{"formula": "olivine Fe₂GeS₄", "xc": "r²SCAN and HSE06", "high-frequency relative permittivity": 6.91, "lattice contribution to the static dielectric constant": 4.77, "optical refractive index": 2.63, "refractive index anisotropy (Δn)": 0.187, "below-bandgap Fresnel reflectance": 0.201, "αel [Å³ per formula unit]": 20.7}
{"formula": "ZnBi₂O₄", "sg": "C2/m", "xc": "DFT-HSE06", "high-frequency relative permittivity": 5.02, "optical refractive index": 2.24, "refractive index anisotropy (Δn)": 0.279, "below-bandgap Fresnel reflectance": 0.146, "αel [Å³ per formula unit]": 14.4}
{"formula": "MoFeGe", "sg": "F-43m", "xc": "DFT-HSE06", "high-frequency relative permittivity": 27.5, "optical refractive index": 5.25, "refractive index anisotropy (Δn)": 0.000, "below-bandgap Fresnel reflectance": 0.462, "αel [Å³ per formula unit]": 9.32}
{"formula": "SmCrO3", "sg": "Pnma", "xc": "DFT-HSE06", "high-frequency relative permittivity": 4.74, "optical refractive index": 2.18, "refractive index anisotropy (Δn)": 0.024, "below-bandgap Fresnel reflectance": 0.137, "αel [Å³ per formula unit]": 7.50}
{"formula": "Mo₂CuSbO₈", "sg": "C2/c", "xc": "DFT-HSE06", "high-frequency relative permittivity": 6.91, "optical refractive index": 2.63, "refractive index anisotropy (Δn)": 0.308, "below-bandgap Fresnel reflectance": 0.201, "αel [Å³ per formula unit]": 23.2}
{"formula": "BiFeO4", "sg": "I41md", "xc": "DFT-HSE06", "high-frequency relative permittivity": 5.91, "optical refractive index": 2.43, "refractive index anisotropy (Δn)": 0.147, "below-bandgap Fresnel reflectance": 0.174, "αel [Å³ per formula unit]": 10.8}
{"formula": "Mg₅CaSb₄", "sg": "P3̄m1", "xc": "r²SCAN and r²SCAN+rVV10", "high-frequency relative permittivity": 9.96, "lattice contribution to the static dielectric constant": 9.93, "optical refractive index": 3.16, "refractive index anisotropy (Δn)": 0.111, "below-bandgap Fresnel reflectance": 0.269, "αel [Å³ per formula unit]": 48.3}
{"formula": "GeSe", "sg": "R3̄m", "expt.": "GeSe (Pnma): refractive index 4.25 (at 589 nm)", "xc": "DFT-HSE06", "high-frequency relative permittivity": 15.1, "optical refractive index": 3.88, "refractive index anisotropy (Δn)": 1.539, "below-bandgap Fresnel reflectance": 0.349, "αel [Å³ per formula unit]": 9.34}
{"formula": "RuP3", "sg": "P-1", "xc": "DFT-r2SCAN", "high-frequency relative permittivity": 15.6, "lattice contribution to the static dielectric constant": 5.05, "optical refractive index": 3.95, "refractive index anisotropy (Δn)": 0.198, "below-bandgap Fresnel reflectance": 0.355, "αel [Å³ per formula unit]": 12.1}
{"formula": "TiNiTeO₆", "sg": "P3̄1c", "xc": "r²SCAN+U and HSE06", "high-frequency relative permittivity": 4.48, "lattice contribution to the static dielectric constant": 10.8, "optical refractive index": 2.12, "refractive index anisotropy (Δn)": 0.275, "below-bandgap Fresnel reflectance": 0.128, "αel [Å³ per formula unit]": 12.6}
{"formula": "A-site-ordered perovskite Fe₄Cu₃ErO₁₂", "xc": "r²SCAN+U and PBEsol+U", "high-frequency relative permittivity": 15.6, "lattice contribution to the static dielectric constant": 48.7, "optical refractive index": 3.95, "refractive index anisotropy (Δn)": 0.000, "below-bandgap Fresnel reflectance": 0.355, "αel [Å³ per formula unit]": 39.4}
{"formula": "orthorhombic ZnSiN2", "sg": "Pna21", "expt.": "ZnSiN2 (Pna21): refractive index 2.179 (film, at 676.4 nm, in the basal plane, TE min guided mode, assumed to be n_x)", "xc": "DFT-r2SCAN", "high-frequency relative permittivity": 4.80, "lattice contribution to the static dielectric constant": 4.56, "optical refractive index": 2.19, "refractive index anisotropy (Δn)": 0.040, "below-bandgap Fresnel reflectance": 0.139, "αel [Å³ per formula unit]": 5.48}